Calculated properties

| crystal | case | method | remark | quadrupole coupling C_Q of ⁷¹Ga [MHz] | field-gradient asymmetry η |
|---|---|---|---|---|---|
| Ga2O3 in the amorphous phase | Ga atom (bonded to 4 O; 3.98 Å from the defect) at an O vacancy (charge +2; the missing O was bonded to 3 Ga; nearest metals Ga at 2.0 Å, Ga at 2.1 Å, Ga at 2.7 Å, Ga at 3.0 Å and Ga at 3.0 Å) | r2SCAN | such values missed their lab check; a learned potential made the glass | -7.7 | 0.69 |